Calculated properties

formula; space group; case; method; result; experiment
SrPd5; P6/mmm, No. 191; -; r²SCAN; intrinsic resistivity at 300 K 20.6 micro-ohm cm; -
Ba3SiO; R-3c, No. 167; -; HSE06; magnetic moment 0.00 μ_B/atom; -
Ba2BeCl6; Fm-3m, No. 225; -; r²SCAN+rVV10; calculated band-gap energy 4.73 eV; -
HfReBeB; Amm2, No. 38; -; r²SCAN; magnetic moment 0.00 μ_B/atom; -
RbBiZnTe3; Cmcm, No. 63; -; r²SCAN+rVV10; average volume per atom 34.5 Å3/atom; -
LiB5C; P212121, No. 19; -; HSE06; calculated E_g^dir 2.26 eV; -
RbKPdTe2; Pmmn, No. 59; -; HSE06; calculated band-gap energy 1.00 eV; -
KSb4F13; I4/m, No. 87; -; r²SCAN+D3; "calculated density 4.61 g/cm3; E_hull (compound itself excluded from the hull) 64 meV per atom"; KSb4F13 (I-4): density = 4.32 g/cm³ (measured density)
Lu2Te4O11; C2/c, No. 15; -; G0W0 with spin-orbit coupling; calculated band-gap energy 5.15 eV; -
aluminium arsenate; I41md, No. 109; -; time-dependent r²SCAN; main peak position of the TDDFT energy-loss function 27.1 eV; -
lutetium(III) oxide; Pbcn, No. 60; temperature: 300; Boltzmann equation in PET-MAD, on a structure that the potential relaxed and DFT didn't; "average κ_L at 300 K (MLIP, BTE) 9.10 W/(m K); κ_L along the highest-κ_L direction (BTE, MLIP, 300 K) 9.70 W/(m K); lowest principal lattice thermal conductivity (LTC) at 300 K from a phonon BTE calculation with a machine learning potential (MLP) 8.19 W/(m K); ratio of largest to smallest principal lattice thermal conductivity at 300 K from the phonon Boltzmann equation with a machine-learnt potential 1.18; mean phonon thermal conductivity κ_ph at 300 K for isotopically pure material (Boltzmann transport, machine-learned force field) 9.10 W/(m K); MLIP-predicted mean relative line width of the phonon modes at 300 K from the Peierls-Boltzmann equation 2.1 %"; Lu2O3 (Ia-3): thermal conductivity = 12.6 W/(m K) (single crystal, undoped)
Mg3B4; Immm, No. 71; -; anisotropic Eliashberg theory in PBEsol; superconducting transition temperature from anisotropic Eliashberg theory 0.0 K; -